Compound, Symmetry, Case, Functional, Theoretical band gap [eV]
Al2AgAu2La, "P-3m1, No. 164", -, HISS, 0.00
CN, "Pnnm, No. 58", "[010] axis strained by +1%, remaining dimensions unchanged", HSE06, 5.31
Li3Ba2SrP3, R32, -, r2SCAN, 1.17
CuAgPtHf, "I-4m2, No. 119", at the lattice parameters of HfPtPdCu, r2SCAN, 0.00